Within AK13, Hf4N4SO (Cmmm) (remark: doubtful) is found to have an orientationally averaged effective hole mass (harmonic average) of 0.686 m₀.
wurtz-stannite AgCd2GaSe4 was studied in DFT-r2SCAN, where its orientationally averaged effective hole mass (harmonic average) equals 0.290 m₀.
Li2AgAuTiS4 (I222) was studied in DFT-PBEsol, where its orientationally averaged effective hole mass (harmonic average) equals 0.663 m₀, its Hill shear modulus equals 16.90 GPa, its E_Hill equals 43.85 GPa, its highest phonon frequency at q = 0 for the cell used in the calculation equals 414.3 cm⁻¹, its Poisson's ratio (Voigt–Reuss–Hill average) equals 0.297 and its speed of sound (longitudinal, polycrystalline) equals 3.589 km s⁻¹.
Within rVV10, IBr3Cl4 (Pm) (remark: doubtful) is found to have an orientationally averaged effective hole mass (harmonic average) of 2.100 m₀.